First-principles data

r2SCAN gives Ca2CoZnC (P4/mmm) a reflectivity (450 nm) of 51 %, a reflectivity (550 nm) of 53 %, a reflectivity (633 nm) of 47 % and a reflectivity (650 nm) of 46 %.

r2SCAN gives the 193Ir Mössbauer spectrum of Ni2Rh2Ir (R-3m) an Ir isomer shift relative to Ir metal of 0.57 mm/s.

r2SCAN gives Pt2SbS4 (I4_1/a) a Fermi-level density of states g(EF) in the presence of SOC of 0.30 per eV per atom.

r²SCAN+U gives Cu6MgOF11 (P1) a magnitude of CQ(O) of 4.47 MHz and a highest O NQR frequency of 1.33 MHz.

r2SCAN predicts that CoNi2Pt4Cu (P4mm) has a Co local moment of 2.23 μB and a Cu local moment of 0.05 μB.

r²SCAN+U predicts that CuV2(P2O7)2 (P2_1/c) has a P–O nearest-neighbor distance of 1.48 Å, a Cu–O nearest-neighbor distance of 1.93 Å and a V–O nearest-neighbor distance of 1.94 Å.

r2SCAN predicts that Y2MnZnC (P4/mmm) has a L* value of 75, an a* of -1, a colour coordinate b* of 3 and a C* value in CIELAB color space of 3.

r2SCAN predicts that Mo3Rh2Ir3 (Immm) has a bulk modulus B of 319 GPa.